{"compound": "MeNH2 adsorbed on bare RuAl(110)", "system": "molecularly adsorbed at 1.00 per nm²", "method": "vdW-DF2", "shortest N_ads–Ru_surf bond distance [Å]": 2.34}
{"compound": "SiHN(C(CH3)(NCH3))(CH3) adsorbate on the Ru(10-15) slab", "method": "rev-vdW-DF2", "remark": "some starts fell apart, so it may be short-lived", "smallest bond length between N of the adsorbate and Ru of the surface [Å]": 2.08, "smallest bond length between C of the adsorbate and Ru of the surface [Å]": 2.13, "smallest bond length between Si of the adsorbate and Ru of the surface [Å]": 2.39, "smallest bond length between H of the adsorbate and Ru of the surface [Å]": 1.72, "max. C-N bond length (adsorbate) [Å]": 1.48, "adsorbate C–C bond length [Å]": 1.51}